Computed values

| Formula | Symmetry | Method | Mean Ru-site bond distance (CN = 6) [Å] |
|---|---|---|---|
| NbRu2VO8 | Pm | PBEsol | 1.977 |